DFT results

Q: What does rev-vdW-DF2 give for CH3CN* on Si-terminated CoSi2(111) precovered with 16.1 Si*/nm² (1.12 nm² cell)?
A: The Bader net charge Q_ads is -1.14 e, the ΔWF on adsorption is -0.48 eV and the highest unscaled harmonic adsorbate frequency ω_max is 3033 1/cm.

Q: What does rev-vdW-DF2 give for Rh(CH2CHCH2)(CO) on the (100) surface of rhodium?
A: The Bader net charge Q_ads is -0.33 e, the ΔWF on adsorption, 1.16 nm² per adsorbate is -0.34 eV and the highest unscaled harmonic adsorbate frequency ω_max is 3072 1/cm.

Q: What does rev-vdW-DF2 give for the H adatom on Ta-precovered, Al-terminated Al3Ta(110) (17.9 Ta/nm²) (1.4 nm² cell)?
A: The Bader net charge Q_ads is -0.55 e, the ΔWF on adsorption is 0.06 eV and the highest unscaled harmonic adsorbate frequency ω_max is 1293 1/cm.

Task: estimate the rev-vdW-DF2 result for Si3H8 adsorbed on Si-terminated tetragonal MoSi2(112) precovered with 3.6 (Cp) per nm² (1.65 nm² cell) (remark: the search may have missed a lower arrangement of the layer).
Answer: Bader net charge Q_ads 0.00 e, ΔWF on adsorption 0.03 eV and highest unscaled harmonic adsorbate frequency ω_max 2176 1/cm

Task: estimate the r2SCAN+rVV10 result for NH2 at the α-quartz SiO2(0001) surface, F density 9.7 per nm² (coverage 0.70 per nm², intact).
Answer: sum of the net atomic Bader charges over the adsorbate 0.01 e, change in vacuum level on adsorption -0.70 eV and adsorbate spin magnetic moment from Hirshfeld partitioning (absolute value) 0.90 μ_B

Q: What does rev-vdW-DF2 give for cyclo[CH2CH2CHCHCH] adsorbate on the Al/Cu-terminated (101) surface of the θ phase of CuAl2?
A: The Bader net charge Q_ads is -0.66 e, the ΔWF on adsorption, 1.41 nm² per adsorbate is -0.39 eV and the highest unscaled harmonic adsorbate frequency ω_max is 3110 1/cm.

Q: What does rev-vdW-DF2 give for Sc(N(CH3)2)3 adsorbed on Al/Sc-terminated Al3Sc(111) precovered with 5.4 C2H5 per nm² (2.03 nm² cell)?
A: The Bader net charge Q_ads is 0.02 e, the ΔWF on adsorption is 0.27 eV and the highest unscaled harmonic adsorbate frequency ω_max is 2982 1/cm.

Q: What does r2SCAN+rVV10 give for adsorbed MoF6 on rutile SnO2(110) after fluorination to 4.7 terminal plus 4.7 bridging F per nm² (coverage 0.78 per nm², intact)?
A: The sum of the net atomic Bader charges over the adsorbate is 0.00 e and the change in vacuum level on adsorption is -0.17 eV.